Within HSE06 hybrid DFT, a nearest-neighbor Y_Hf–V_O pair in ferroelectric orthorhombic hafnium oxide (charge 0, spin 1/2, on the O site with 3 Hf at a mean 2.10 Å, about C1 symmetry, nucleus: O with 3 Hf at 2.07 to 2.16 Å and 1 Y at 3.01 Å, 4.76 Å from the atom with the most spin) (remark: the electron may be partly the host's own) is found to have a smallest-magnitude principal value of the ¹⁷O hyperfine tensor of -6.99 MHz, an intermediate-magnitude principal value of the ¹⁷O hyperfine tensor of -7.12 MHz, a ¹⁷O HFC principal value Aii (greatest in magnitude) of -17.0 MHz and a core spin-polarisation contribution to A_iso(¹⁷O) of 2.42 MHz.

Within HSE06 hybrid DFT, Ti on Hf's site in HfSiO4 (I41/amd) (charge -2, spin 1, about Cs symmetry, nucleus: O with 1 Si at 1.60 Å, 1 Hf at 2.15 Å and 1 Ti at 2.19 Å, 2.19 Å from the atom with the most spin, mean of 2 alike) is found to have a smallest-magnitude principal value of the ¹⁷O hyperfine tensor of 0.89 MHz, an intermediate-magnitude principal value of the ¹⁷O hyperfine tensor of 1.40 MHz, a ¹⁷O HFC principal value Aii (greatest in magnitude) of 2.49 MHz and a core spin-polarisation contribution to A_iso(¹⁷O) of -0.03 MHz.

The point defect Zn_Ge in tetragonal germanium dioxide (charge +1, spin 3/2, about C2h symmetry, nucleus: O with 3 Ge at 1.88 to 1.90 Å, 4.8 Å from the atom with the most spin, mean of 2 alike) was studied in HSE06 hybrid DFT, where its smallest-magnitude principal value of the ¹⁷O hyperfine tensor equals 0.84 MHz, its intermediate-magnitude principal value of the ¹⁷O hyperfine tensor equals 0.96 MHz, its ¹⁷O HFC principal value Aii (greatest in magnitude) equals -4.39 MHz and its core spin-polarisation contribution to A_iso(¹⁷O) equals 1.45 MHz.

Within HSE06 hybrid DFT, vanadium (V, which isn't a vacancy) on Ti's site in anatase TiO2 (I41/amd) (charge 0, spin 1/2, about Cs symmetry, nucleus: O with 2 Ti at 1.91 to 1.96 Å and 1 V at 2.00 Å, 2.0 Å from the atom with the most spin) is found to have a smallest-magnitude principal value of the ¹⁷O hyperfine tensor of 1.29 MHz, an intermediate-magnitude principal value of the ¹⁷O hyperfine tensor of 3.90 MHz, a ¹⁷O HFC principal value Aii (greatest in magnitude) of 5.00 MHz and a core spin-polarisation contribution to A_iso(¹⁷O) of -0.93 MHz.

Within HSE06 hybrid DFT, a nearest-neighbor Ga_Hf–N_O pair in ordered Hf0.5Zr0.5O2 (#7) (polar orthorhombic phase, Hf and Zr in alternate (001) planes, charge -1, spin 1/2, on the O site with 2 Hf and 1 Zr at a mean 2.11 Å, about C1 symmetry, nucleus: O with 2 Hf at 2.03 to 2.16 Å and 1 Zr at 2.16 Å, 2.68 Å from the atom with the most spin) (remark: this charge is never the stable one) is found to have a smallest-magnitude principal value of the ¹⁷O hyperfine tensor of -7.93 MHz, an intermediate-magnitude principal value of the ¹⁷O hyperfine tensor of -8.03 MHz, a ¹⁷O HFC principal value Aii (greatest in magnitude) of -30.5 MHz and a core spin-polarisation contribution to A_iso(¹⁷O) of 6.06 MHz.

Hf on Si's site next to N on O's site in alpha-quartz SiO2 (P3221) (charge +1, spin 1, about C1 symmetry, nucleus: O with 1 Si at 1.61 Å and 1 Hf at 1.91 Å, 2.78 Å from the atom with the most spin) was studied in HSE06 hybrid DFT, where its smallest-magnitude principal value of the ¹⁷O hyperfine tensor equals -2.79 MHz, its intermediate-magnitude principal value of the ¹⁷O hyperfine tensor equals -3.11 MHz, its ¹⁷O HFC principal value Aii (greatest in magnitude) equals -8.53 MHz and its core spin-polarisation contribution to A_iso(¹⁷O) equals 1.49 MHz.

Within HSE06 hybrid DFT, a nearest-neighbor Mg_In–Si_In pair in bixbyite indium oxide (#206) (charge +1, spin 1/2, on the In site with 6 O at a mean 2.18 Å and the In site with 6 O at a mean 2.19 Å, about C1 symmetry, nucleus: O with 1 Si at 1.68 Å and 1 In at 2.34 Å, 2.62 Å from the atom with the most spin) (remark: a lower, rearranged state exists) is found to have a smallest-magnitude principal value of the ¹⁷O hyperfine tensor of 4.82 MHz, an intermediate-magnitude principal value of the ¹⁷O hyperfine tensor of 5.08 MHz, a ¹⁷O HFC principal value Aii (greatest in magnitude) of -28.8 MHz and a core spin-polarisation contribution to A_iso(¹⁷O) of 9.38 MHz.

A nearest-neighbor Ca_Ga–Hf_Ga pair in monoclinic gallium oxide (charge +1, spin 1/2, on the Ga site with 6 O at a mean 2.00 Å and the Ga site with 6 O at a mean 2.00 Å, about C1 symmetry, nucleus: O with 3 Ga at 1.84 to 1.97 Å, 2.77 Å from the atom with the most spin) was studied in HSE06 hybrid DFT, where its smallest-magnitude principal value of the ¹⁷O hyperfine tensor equals -2.46 MHz, its intermediate-magnitude principal value of the ¹⁷O hyperfine tensor equals -2.74 MHz, its ¹⁷O HFC principal value Aii (greatest in magnitude) equals -37.9 MHz and its core spin-polarisation contribution to A_iso(¹⁷O) equals 9.79 MHz.